{"formula": "ZrP₂S₇ (101) surface", "sg": "Fddd", "case": "S termination above S, from the bulk band edges", "xc": "HSE06", "electron affinity (EA) [eV]": 4.30}
{"formula": "Fe₂AlO₄ spinel (111) surface", "case": "half a layer of Fe termination above Al", "xc": "r²SCAN", "surface formation energy [J m-2]": 1.84}
{"formula": "RuCl2F", "sg": "Immm", "xc": "r2SCAN+rVV10", "theoretical Eg (monolayer) [eV]": 0.00, "theoretical band gap of the insulating spin channel in the monolayer [eV]": 1.18}
{"formula": "Zr₀.₈₅₂Te₀.₁₄₈Se₂", "sg": "P3̄m1", "case": "random mixed crystal", "xc": "r2SCAN+rVV10", "energy of mixing [meV atom⁻¹]": 6.9, "ΔH_mix/[x(1 − x)] [eV per shared site]": 0.163, "ρ_calc [g/cc]": 5.42, "excess volume relative to Vegard's law [%]": 0.5}